First-principles data

Ga2 Hg1 Sc3 [P4/mmm] by PET-OMAD-S (machine-learned potential) → single-crystal elastic constant C44 65.09 GPa, Hill-averaged Poisson ratio 0.320, longitudinal sound speed in the polycrystalline material 4.253 km s⁻¹, vt (polycrystal) 2.186 km s⁻¹, ΘD (elastic) 273.0 K
TaCuGe [P63/mmc] by PET-OMat-S (machine-learned potential) → single-crystal elastic constant C44 82.57 GPa, Hill-averaged Poisson ratio 0.344, longitudinal sound speed in the polycrystalline material 4.427 km s⁻¹, vt (polycrystal) 2.157 km s⁻¹, ΘD (elastic) 292.7 K